Simulation summary

With r²SCAN+rVV10, we obtain for the reaction Si(nPr)(OMe)3 → Si(nPr)(OMe)2* + OMe* (Si(nPr)(OMe)3 = trimethoxy(propyl)silane) on (0001) surface of wurtzite CoO bearing 5.7 bridging OH groups per square nanometre, representing cobalt native oxide (A = 1.40 nm² per cell) (remark: this method missed its lab check on barriers; a higher saddle may lie on the way; a lower path may exist; includes a rearrangement of the surface) an activation barrier (from the adsorbed state) of 0.65 eV.
Calculations on the reaction C4H7O2* + H2 → nPrCOOH + H* at a full inhibitor layer of butanoic acid (bound by nPrCOOH → C4H7O2* + ½ H2; 6.1 per nm²) on bare copper(111) (A = 1.48 nm² per cell) with rev-vdW-DF2//r²SCAN+rVV10 (remark: r2SCAN+rVV10 missed its lab check on layers' densities and losses) yield an activation barrier (from the adsorbed state) of 0.61 eV, a transition-state energy (relative to the separated reactants) of 0.62 eV, a reaction energy (from the separated reactants to the adsorbed products) of -0.10 eV, a reaction energy (from the separated reactants to the separated products) of 0.18 eV and a desorption energy of the gaseous product of 0.28 eV.
Calculations on the reaction F* + HfCl4 → Cl* + HfFCl3 on fluorine-functionalized amorphous HfO₂ at a coverage of 6.7 F/nm² (A = 1.19 nm² per cell) with ωB97M-V//r²SCAN+rVV10 (remark: r2SCAN+rVV10 missed its lab check on barriers; includes a rearrangement of the surface; one patch of a glass that a learned potential made; the saddle may be that of another motion; the slab has a lower form) yield an activation barrier (from the adsorbed state) of 0.92 eV.
Calculations on the reaction Ru(PhEt)* + H2 → Ru(H2)* + PhEt on amorphous WO3 with 4.1 OH per nm² (a model of tungsten's native oxide), carrying the product of Ru(PhEt)(Et-chd) → Ru(PhEt)* + Et-chd (A = 1.46 nm² per cell) with r²SCAN+rVV10 (remark: not checked against measurements; a lower path may exist; a spin crossing wasn't calculated; one patch of a glass that a learned potential made; the precursor's own reaction is doubtful; the products lie above the transition state; the saddle covers only an earlier part of the step) yield an activation barrier (from the adsorbed state) of 0.58 eV and a transition-state energy (relative to the separated reactants) of 0.47 eV.
Calculations on the reaction SiMe2(C2H4CF3)(NMe2) → C7H15F3NSi* + H* (by C-H scission, on the surface's metal atoms; SiMe2(C2H4CF3)(NMe2) = (dimethylamino)dimethyl(3,3,3-trifluoropropyl)silane) on bare (100) face of TiN (A = 1.16 nm² per cell) with RPBE//r²SCAN+rVV10 (remark: r2SCAN+rVV10 missed its lab check on barriers) yield an activation barrier (from the adsorbed state) of 1.79 eV and a transition-state energy (relative to the separated reactants) of 2.68 eV.
Calculations on the reaction MoOCl4 → MoOCl3* + Cl* on tungsten (110) surface with an ordered (2×1) oxygen adlayer in three-fold hollows at half-monolayer coverage (A = 1.13 nm² per cell) with r²SCAN+rVV10 (remark: this method missed its lab check on barriers; a structure isn't fully relaxed; includes a rearrangement of the surface) yield an activation barrier (from the adsorbed state) of 0.02 eV.
Calculations on the reaction HfCp(NMe2)3 → Hf(NMe2)3* + C5H5* (HfCp(NMe2)3 = (cyclopentadienyl)tris(dimethylamido)hafnium) on molybdenum (110) surface with an ordered (2×1) oxygen adlayer in three-fold hollows at half-monolayer coverage (A = 1.12 nm² per cell) with rev-vdW-DF2//r²SCAN+rVV10 (remark: r2SCAN+rVV10 missed its lab check on barriers; a higher saddle may lie on the way; crowded by its periodic images; the saddle may be that of another motion) yield an activation barrier (from the adsorbed state) of 1.22 eV and a transition-state energy (relative to the separated reactants) of -0.26 eV.
Calculations on the reaction GeCl4 → GeCl3* + Cl* (opening one of the surface's Si-Si bonds) on H-passivated Si(110) with a single H bonded to every outermost Si atom (A = 1.25 nm² per cell) with rev-vdW-DF2//r²SCAN+rVV10 (remark: r2SCAN+rVV10 missed its lab check on barriers; a lower path may exist; a structure isn't fully relaxed) yield an activation barrier (from the adsorbed state) of 2.64 eV and a transition-state energy (relative to the separated reactants) of 2.33 eV.
Calculations on the reaction MoO2(acac)2 → MoO2(acac)* + acac* (MoO2(acac)2 = bis(acetylacetonato)dioxomolybdenum) on bare Ru(0001) (1.57 nm² cell) with r²SCAN+rVV10 (remark: this method missed its lab check on barriers; a bond of the adsorbed molecule is much longer than in the gas; a higher saddle may lie on the way; an unconfirmed saddle) yield an activation barrier (from the adsorbed state) of 0.59 eV.
Calculations on the reaction MoCl5 → MoCl4* + Cl* on fluorine-functionalized amorphous Al₂O₃ at a coverage of 7.2 F/nm² (A = 1.11 nm² per cell) with HSE06-D3(BJ)//r²SCAN+rVV10 (remark: r2SCAN+rVV10 missed its lab check on barriers; includes a rearrangement of the surface; one patch of a glass that a learned potential made; the adsorbed molecule has a nearly broken bond; the saddle may be that of another motion; the slab has a lower form) yield an activation barrier (from the adsorbed state) of 1.32 eV.
With rev-vdW-DF2//r²SCAN+rVV10, we obtain for the reaction F* + MoOCl4 → MoOFCl4* (bound by one of its O in the place of that F) on fluorine-functionalized amorphous SiO₂ at a coverage of 4.1 F/nm² (A = 1.45 nm² per cell) (remark: r2SCAN+rVV10 missed its lab check on barriers; one patch of a glass that a learned potential made; the slab has a lower form) an activation barrier (from the adsorbed state) of 1.36 eV and a transition-state energy (relative to the separated reactants) of 0.81 eV.
With r²SCAN+rVV10, we obtain for the reaction MoOF4 → MoF4* + O* on bare cubic TaN(100), distorted (1.54 nm² cell) (remark: this method missed its lab check on barriers; a lower path may exist; a structure isn't fully relaxed; the ideal slab's distortion is peculiar to this cell) an activation barrier (from the adsorbed state) of 1.31 eV and a transition-state energy (relative to the separated reactants) of -5.25 eV.